Simulation summary

When ordered Mg0.5Zn0.5Te (I-42d) (temperature: 900, bands: hse06, carriers: electrons, doping: 19) is calculated with perturbation theory (r2SCAN), the electronic permittivity, as AMSET was given it is 6.2.

When ordered Mg0.5Zn0.5Se (Pmn21) is calculated with perturbation theory (r2SCAN), the electronic permittivity, as AMSET was given it is 5.2.

We ran perturbation theory (r2SCAN) on Pt1 Se1 Sn1 (P213) and found that its electronic permittivity, as AMSET was given it is 21.7.

We ran perturbation theory (r2SCAN) on Al1 Cu1 Hg2 S4 (I-4) and found that its electronic permittivity, as AMSET was given it is 8.4.

We ran perturbation theory (r2SCAN) on CaCd2O3 (Cmcm) and found that its electronic permittivity, as AMSET was given it is 4.2.

When ordered Mg0.8Cd0.2Se (Cmc21) (temperature: 900, bands: hse06, carriers: electrons, doping: 19) is calculated with perturbation theory (r2SCAN), the electronic permittivity, as AMSET was given it is 4.6.

When Rb2MgTe2 (Ibam) is calculated with perturbation theory (r2SCAN), the electronic permittivity, as AMSET was given it is 3.9.

We ran perturbation theory (r2SCAN) on skutterudite Sn3Ir2S3 (R-3) and found that its electronic permittivity, as AMSET was given it is 12.9.

When Cu2 Mg1 Sn1 Te4 (I-42m) is calculated with perturbation theory (r2SCAN), the electronic permittivity, as AMSET was given it is 11.9.

We ran perturbation theory (r2SCAN) on GaOF (Pmn21) and found that its electronic permittivity, as AMSET was given it is 3.1.

When Ba1 Li2 Si1 Te4 (I-42m) is calculated with perturbation theory (r2SCAN), the electronic permittivity, as AMSET was given it is 6.0.

When Be4Te3Se (P-43m) (temperature: 300, bands: hse06, carriers: electrons, doping: 19) is calculated with perturbation theory (r2SCAN), the electronic permittivity, as AMSET was given it is 6.6.

We ran perturbation theory (r2SCAN) on Al3 As2 Cu1 Se2 (P-4m2) and found that its electronic permittivity, as AMSET was given it is 7.6.

When Cd2 S3 Zn1 (Cc) is calculated with perturbation theory (r2SCAN), the electronic permittivity, as AMSET was given it is 5.5.

When CuAu-ordered AgInS2 is calculated with perturbation theory (r2SCAN), the electronic permittivity, as AMSET was given it is 6.7.

We ran perturbation theory (r2SCAN) on Br2 Na1 O4 Sb3 (Amm2) and found that its electronic permittivity, as AMSET was given it is 5.5.